crystal & space group & method & remark & total magnetic moment per atom [μB per atom] \\
\hline
As7 B1 F48 In8 & R3̄, No. 148 & r²SCAN & the magnetic order is undecided & 0.03 \\